Formula & Space group & System & Method & Remark & Result \\
\hline
cubic W & Im-3m, no. 229 & silicon replacing tungsten at the pure edge (1/2)⟨111⟩ dislocation, b = 1/2⟨111⟩, line direction ⟨112⟩, slip plane (110), defect spacing of 7.7 Å along the line & DFT-PBEsol & - & distance from the dislocation core center to the most stable site 0.7 angstrom \\
tetragonal ordered Ga0.5Al0.5Sb & P-4m2, no. 115 & Ir(Al), ordered alloy & DD-RSH-CAM & a lower state may be missing & free-to-bound emission linewidth at 300 K (hole capture in charge state -1) 0.20 eV \\
baddeleyite-type HfO2 & - & F(O)-La(Hf) pair, charge +1, spin 1/2, on the O site with 3 Hf at a mean 2.08 Å, about C1 symmetry, nucleus: F with 2 Hf at 2.08 to 2.23 Å and 1 La at 2.32 Å, part of the defect, 3.11 Å from the atom with the most spin & r2SCAN on HSE06 geometries & in a test radical the isotropic part was over 25% off the all-electron value & isotropic ¹⁹F hyperfine coupling constant -0.19 MHz; anisotropic hf coupling A_aniso of ¹⁹F (A∥ = A_iso + 2A_aniso) 1.06 MHz \\
gas-phase ion-pair formation e⁻ + Nb(iPr)Cl4 → Nb(iPr)Cl3⁺ + Cl⁻ + e⁻ & - & - & PBE0-D3(BJ)//ωB97X-D3(BJ) & not checked against measurements & thermochemical threshold at 0 K 6.70 eV \\
TiN(111), with a full layer of NH in the places of the next N & - & Si atom (in C4H13N2Si; bonded to H and 2 N, and to N of the surface) of the adsorbed product of the step N-H* + SiH(NMe2)3 → N-SiH(NMe2)2* + HNMe2, coverage 1.08 per nm² & r2SCAN ΔSCF on r2SCAN+rVV10 geometries & its lab check passed, but had no case like this; an idealized termination; the product may have lower forms; the hole is probably overscreened in this small cell & binding energy of the Si 2p3/2 photoemission line (zero at the Fermi level, calibrated using one measured line) 101.54 eV \\
HfZrO4 & Pc & Sc on Hf's site next to Y on Zr's site, an ordered alloy, in its lowest form at each charge & DFT-r2SCAN & the pair may not be bound; not checked against measurements & lowest principal value of the defect elastic dipole, q = -2, Fermi energy at the valence-band maximum (expansion positive) 5.1 eV; second-largest principal value of the elastic dipole tensor Pij at q = -2 with the Fermi level at the valence band edge (positive sign for expansion) 12.2 eV; largest principal value of the elastic dipole tensor in charge state -2 with the Fermi level at the VBM (positive for lattice expansion) 15.4 eV \\
bixbyite In2O3 & - & Mg(In)-N(O) pair, defect charge +1, S = 1/2, In position (6 × O, d_avg = 2.19 Å), ~C1 point symmetry & r2SCAN on HSE06 geometries & - & total spin population on the In atoms 0.00 electrons; total spin population on the Mg atoms 0.01 electrons; total spin population on the N atoms 0.67 electrons; total spin population on the O atoms 0.32 electrons \\
clean InAs(111)B-2×2 & - & reaction SiH4(g) → SiH3* + H* (dissociative adsorption) at two atoms of one trimer (bare As and bare As), 1.92 nm² cell & transition-state theory on rev-vdW-DF2//r2SCAN+rVV10 & r2SCAN+rVV10 missed its lab check on barriers & log10 of the reaction rate per free site in s⁻¹ from the gas at 1 Torr and 400 °C -8.8; log10 of the reaction rate per free site in s⁻¹ from the gas at 1 Torr and 550 °C -6.6; log10 of the reaction rate per free site in s⁻¹ from the gas at 1 Torr and 700 °C -5.0; log₁₀ of the first-order rate constant for reaction from the adsorbed state, in s⁻¹, at 400 °C -1.7; log₁₀ of the first-order rate constant for reaction from the adsorbed state, in s⁻¹, at 550 °C 0.8 \\
reaction Ni(dmap)2* → Ni(CH3N(CH3)CHCH(CH3)O)(dmap)* + H* on Ni/Si-terminated NiSi(111) precovered with 2.6 H per nm² & - & 1.54 nm² cell, dmap: 1-dimethylamino-2-propoxide & optB88-vdW//rev-vdW-DF2 & the same calculation in rev-vdW-DF2 missed its lab check on clean surfaces' barriers; the clean surface was searched harder than the layer; further bonds break past the saddle & change in apparent activation energy relative to the clean surface, both measured from the gas phase 0.66 eV \\
galena (PbS) & Fm-3m & Sr on Pb's site & DD-RSH-CAM & this method missed its lab check & only stable charge state q 0.00 e \\
short-circuited Mo(110)/ZrO2(001)/Mo(110) capacitor with a polar Pca2_1 film & - & 8 cation planes thick, bcc Mo strained to fit the film, abrupt single-domain model, polarization counted from cubic fluorite, with 1/2 O removed and 1/2 F added for each outermost cation at its top interface, polarized away from the top interface & RPBE on r2SCAN+rVV10 geometries & not checked against measurements; includes any change in the interface's reconstruction & energy change from the stoichiometric interface (relative to O2 and F2 at 0 K, uncorrected) 0.28 eV per O replaced \\
rock-salt AlN co-doped with 2.08 at.% Li and 4.17 at.% Si (cation basis) & - & zero external stress, random alloy modelled by one Al45Si2LiN48 SQS & DFT (LDA) & not checked against measurements & lattice constant a 4.007 angstrom \\